First-principles data

Formula; Symmetry; lab value; Functional; Result
monoclinic Cs2Hg2NiBr8; C2/m, #12; -; HSE06; "calculated direct band gap 3.09 eV; calculated band-gap energy (incl. SOC) 2.97 eV"
rhombohedral Sr6YAl(BO3)6; R-3, #148; -; HSE06; calculated direct band gap 6.85 eV
rhombohedral ordered GeTe0.5S0.5; R3m, #160; -; HSE06; "calculated direct band gap 0.97 eV; calculated band-gap energy (incl. SOC) 0.70 eV"
Sr3Y2Ge3O12 garnet; -; -; HSE06; "calculated direct band gap 5.05 eV; calculated band-gap energy (incl. SOC) 5.05 eV"
orthorhombic BiV3O9; C2221, #20; -; HSE06; "calculated direct band gap 4.06 eV; calculated band-gap energy (incl. SOC) 3.81 eV"
trigonal Bi4SiSe7; P-3m1, #164; -; HSE06; calculated direct band gap 0.80 eV
triclinic Lu8FeGe3O20; P1, #1; -; HSEsol; "calculated direct band gap 2.51 eV; mass density 7.87 g/cm^3; decomposition energy (negative if stable) 60 meV/atom"
Na3Ca2BiO6; Fddd; -; HSE06; calculated direct band gap 3.34 eV
monoclinic Li4Cr3Ti3V2O16; Cm, #8; -; HSE06; calculated direct band gap 2.09 eV
orthorhombic InAsTe3; Cmc21, #36; -; HSE06; calculated direct band gap 1.09 eV
CdAl4As4S; Cm; -; HSE06; "calculated direct band gap 2.54 eV; calculated band-gap energy (incl. SOC) 2.34 eV"
hexagonal AgAlO2; P63/mmc, #194; -; HSE06; calculated direct band gap 4.09 eV
orthorhombic Ga3SiCN3; Pmn21, #31; -; HSE06; "calculated direct band gap 3.47 eV; calculated band-gap energy (incl. SOC) 3.47 eV"
monoclinic Ge3AsP2; C2/m, #12; -; HSE06; "calculated direct band gap 1.03 eV; calculated band-gap energy (incl. SOC) 0.92 eV"
Ir4Ge5; P-4c2; -; HSE06; calculated direct band gap 0.49 eV
rhombohedral Bi2S3; R-3m, #166; Bi2S3 (Pnma): smallest direct gap 1.7 eV (electrodeposited film); HSE06; calculated direct band gap 1.28 eV